Computed values

Compound & Method & C-H distance in the transition state (breaking bond) [Å] & Magnitude of the transition state's imaginary frequency (rigid slab) [cm-1] & Net Bader charge on the adsorbate in the transition state [e] & Zero-point correction to the forward barrier [eV] \\
\hline
CH3C(O)2CHC(CH)O* → CH3C(O)2CC(CH)O* + H* on Ru(10-15) & rev-vdW-DF2 & 1.59 & 867 & -1.88 & -0.17 \\